Simulation summary

crystal & case & method & remark & shortest bond length Ir-Ir [Å] & longest bond length Ir-Ir [Å] & bond length Ir-S (to the adsorbate) [Å] \\
\hline
bare Ir(111) surface & surface Ir atom (bonded to 9 Ir, and to S of the adsorbate; 0.1 Å above the adsorbate-free surface's top heavy atom; one of 2 alike) beside reacted SOCl2 (split into OS (on Ir) and 2 × Cl (on Ir)), coverage 0.98 per nm² & r2SCAN+rVV10 & other products may be lower & 2.68 & 2.76 & 2.29 \\